{"formula": "CrRh2Se4", "sg": "P-1", "case": "Ir_Rh, substituted fraction x = 1/8", "xc": "vdW-DF", "average DOS within approximately ±0.4 eV of the Fermi level [states/eV per atom]": 0.437, "total magnetization of the cell [Bohr magnetons]": 0.055, "largest atomic spin magnetic moment [Bohr magnetons]": 3.389}
{"formula": "Cu3SbS4", "sg": "Pmn21", "case": "Te substituting for Sb, 1 in 4", "xc": "DFT (r2SCAN)", "a-axis lattice constant [Å]": 7.538, "b-axis lattice constant [Å]": 6.534, "lattice constant c [Å]": 6.298, "avg. dopant–NN distance (4 neighbors) [Å]": 2.636, "volumetric strain based on volume per atom [%]": 0.202}
{"formula": "LiMoOsAl", "sg": "F-43m", "xc": "r2SCAN+SOC", "formation enthalpy [eV per atom]": -0.33}
{"formula": "Cu5NiSb2", "sg": "I4/mmm", "xc": "DFT (r2SCAN)", "formation enthalpy [eV per atom]": 0.07}
{"formula": "GaAl3N2P2", "sg": "P3m1", "xc": "DFT (r2SCAN)", "formation enthalpy [eV per atom]": -0.63}
{"formula": "CdZn5S6", "sg": "R3", "case": "Li_i^{0}, supercell size: 24 atoms, reference: pure elements", "xc": "r2SCAN+rVV10", "energy of formation [eV]": 1.14}
{"formula": "RaPo(110) slab", "sg": "Fm-3m", "case": "12.9-Å-thick slab", "xc": "DFT-PBEsol", "electron affinity [eV]": 2.85}
{"formula": "Hf3Zr2S6Te4", "sg": "Cm", "case": "sheet, 1 layer", "xc": "r2SCAN+D3(BJ)", "energy of cleavage [J m-2]": 0.30}
{"formula": "HfSnS2Se2", "sg": "C2", "case": "Cl substituting for S (3-fold site), 1 in 8", "xc": "N12", "remark": "doubtful: it includes the strain energy of another functional's geometry", "substitution energy E_sub [eV]": -0.94}
{"formula": "HfTa4Nb5(101) slab", "sg": "P4/mmm", "case": "9.7-Å-thick slab", "xc": "DFT-PBEsol", "E_vac − EF [eV]": 3.81}
{"formula": "Ta5W4Ru", "case": "(110) film, about 9 Å thick, with Ni for the outermost Ru", "xc": "vdW-DF2", "average DOS within approximately ±0.2 eV of the Fermi level [states/eV per atom]": 0.812}
{"formula": "Zr3Ir", "sg": "I-42m", "case": "(100) surface, 13.3 Å film", "xc": "PET-MAD-S 1.6 (machine-learned potential)", "surface energy σ [J m-2]": 2.02}
{"formula": "Co2Sn13", "sg": "P-1", "case": "Ge_Sn (site 1 of 7), substituted fraction x = 1/26", "xc": "DFT (r2SCAN)", "substitution energy E_sub [eV]": -0.04}
{"formula": "Ga2Al3P4As", "sg": "Imm2", "case": "V_Al^{0} (site 1 of 3), supercell size: 30 atoms, reference: pure elements", "xc": "DFT (r2SCAN)", "energy of formation [eV]": 5.06}
{"formula": "BaSrPt2Ga2(11-20) slab", "sg": "P-3m1", "case": "4.4-Å-thick slab", "xc": "DFT (r2SCAN)", "calculated band gap [eV]": 0.00}
{"formula": "GaB4As5", "sg": "Cm", "case": "Zn_Ga, substituted fraction x = 1/5", "xc": "mBJ", "remark": "doubtful: the moment doesn't fit the electron count, so bands are partly filled on this k-mesh", "calculated widest band gap in the vicinity of the Fermi level [eV]": 0.448, "calculated energy separation between the highest filled and lowest empty states [eV]": 0.000}
{"formula": "Ti3TaGa2C2", "sg": "P3m1", "case": "Cl substituting for C (next to 6 Ti), 1 in 8", "xc": "r2SCAN+SOC", "average DOS within approximately ±0.4 eV of the Fermi level [states/eV per atom]": 0.369}
{"formula": "NaTlO2(101) slab", "sg": "I41/amd", "case": "8.5-Å-thick slab", "xc": "hybrid DFT (HSE06)", "calculated minimum direct band gap [eV]": 2.527}
{"formula": "Ta5Nb4Pd(110) slab", "sg": "P4/mmm", "case": "9.3-Å-thick slab", "xc": "hybrid DFT (HSE06)", "E_vac − EF [eV]": 4.69}
{"formula": "TaRuO4", "sg": "I41md", "case": "(110) surface, 7.2 Å film", "xc": "DFT (r2SCAN)", "mean nearest-neighbor separation [Å]": 1.917, "film thickness (nucleus to nucleus) [Å]": 6.787, "minimum nearest-neighbour distance [Å]": 1.846}
{"formula": "RhSbS3", "sg": "P21/m", "case": "nanosheet, thickness of 2 layers", "xc": "r2SCAN+D3(BJ)", "mean nearest-neighbor separation [Å]": 2.427, "distance between the outermost atomic planes [Å]": 15.04, "average layer spacing d_avg [Å]": 8.943}
{"formula": "Nb6PtAg", "sg": "Pm-3", "case": "Au_Pt, substituted fraction x = 1/4", "xc": "DFT (r2SCAN)", "substitution energy E_sub [eV]": 1.38}
{"formula": "Au5In", "sg": "P4/mmm", "case": "Ga_In, substituted fraction x = 1/4", "xc": "PET-OMat-S (machine-learned potential)", "substitution energy E_sub [eV]": 0.11}
{"formula": "Al2SiO5", "sg": "Pnnm", "case": "Cd substituting for Al (5-fold site), 1 in 8", "xc": "hybrid DFT (HSE06)", "calculated widest band gap in the vicinity of the Fermi level [eV]": 4.786, "calculated energy separation between the highest filled and lowest empty states [eV]": 1.204, "total magnetization of the cell [Bohr magnetons]": 1, "largest atomic spin magnetic moment [Bohr magnetons]": 0.248, "observed": "undoped Al2SiO5 (andalusite, Pnnm): band gap 9.2 eV (300 K, normal-incidence specular reflectance)"}